Simulation summary

* Li2Mn3Si2O8 in P1: PBE maximum local magnetic moment 3.84 μB, saturation magnetisation μ_0M_s 0.32 T, ferromagnetic stabilization energy relative to the lowest competing magnetic order -107 meV per magnetic atom
* Ba8PdTe5O24 in R3m: r2SCAN maximum local magnetic moment 1.18 μB, saturation magnetisation μ_0M_s 0.00 T, ferromagnetic stabilization energy relative to the lowest competing magnetic order -99.7 meV per magnetic atom
* Cs2Mg2FeTe4 in Ibam: PBE maximum local magnetic moment 3.21 μB, saturation magnetisation μ_0M_s 0.00 T, ferromagnetic stabilization energy relative to the lowest competing magnetic order -7 meV per magnetic atom
* CsBiFe2O5 in P2/c: r2SCAN+U maximum local magnetic moment 3.67 μB, saturation magnetisation μ_0M_s 0.00 T, ferromagnetic stabilization energy relative to the lowest competing magnetic order -274 meV per magnetic atom
* RbU2O6 in Ima2: r2SCAN maximum local magnetic moment 0.89 μB, saturation magnetisation μ_0M_s 0.00 T, ferromagnetic stabilization energy relative to the lowest competing magnetic order -6 meV per magnetic atom
* Fe5CoSn2 in Amm2: PBE maximum local magnetic moment 2.43 μB, saturation magnetisation μ_0M_s 1.37 T, abs(P(E_F)) 31 %, ferromagnetic stabilization energy relative to the lowest competing magnetic order 156 meV per magnetic atom
* Ca2VO4 in Cmce: r2SCAN+U (remark: the magnetic order is undecided) maximum local magnetic moment 0.76 μB, saturation magnetisation μ_0M_s 0.00 T, ferromagnetic stabilization energy relative to the lowest competing magnetic order -1 meV per magnetic atom
* TiV(BO3)2 in R-3: HSE06 maximum local magnetic moment 2.28 μB, saturation magnetisation μ_0M_s 0.00 T, ferromagnetic stabilization energy relative to the lowest competing magnetic order -2 meV per magnetic atom
* Cs4Na4Ir2O9 in C2/m: r2SCAN maximum local magnetic moment 1.19 μB, saturation magnetisation μ_0M_s 0.00 T, ferromagnetic stabilization energy relative to the lowest competing magnetic order -3 meV per magnetic atom
* BaMnSi in P4/nmm: r2SCAN maximum local magnetic moment 3.93 μB, saturation magnetisation μ_0M_s 0.00 T, abs(P(E_F)) 0.0 %, ferromagnetic stabilization energy relative to the lowest competing magnetic order -223 meV per magnetic atom
* Gd2Ni2Al in Immm: r2SCAN (remark: the magnetic order is undecided) maximum local magnetic moment 7.14 μB, saturation magnetisation μ_0M_s 0.00 T, abs(P(E_F)) 0.0 %, ferromagnetic stabilization energy relative to the lowest competing magnetic order -2 meV per magnetic atom
* CaCu3O4 in Cmmm: r2SCAN+rVV10 maximum local magnetic moment 0.57 μB, saturation magnetisation μ_0M_s 0.00 T
* Fr2MnTeO6 in P-6m2: r2SCAN+U maximum local magnetic moment 2.55 μB, saturation magnetisation μ_0M_s 0.00 T, ferromagnetic stabilization energy relative to the lowest competing magnetic order -102 meV per magnetic atom
* NaFeNbO4 in Cm: r2SCAN+U maximum local magnetic moment 3.37 μB, saturation magnetisation μ_0M_s 0.00 T, ferromagnetic stabilization energy relative to the lowest competing magnetic order -25 meV per magnetic atom
* Li4MgRhO6 in C2: r2SCAN maximum local magnetic moment 1.25 μB, saturation magnetisation μ_0M_s 0.00 T, ferromagnetic stabilization energy relative to the lowest competing magnetic order -22 meV per magnetic atom
* Li2V5O12 in P1: r2SCAN+U (remark: the magnetic order is undecided) maximum local magnetic moment 0.83 μB, saturation magnetisation μ_0M_s 0.14 T, ferromagnetic stabilization energy relative to the lowest competing magnetic order 0.0 meV per magnetic atom